Computed values

With r2SCAN with the coupling to phonons, we obtain for Ti8C4N3 (space group C2/m) a linear specific heat coefficient at the r2SCAN level of 13.61 mJ/(mol K²).

With r2SCAN with the coupling to phonons, we obtain for LaOsGe3 (space group I4mm) a linear specific heat coefficient at the r2SCAN level of 6.37 mJ/(mol K²).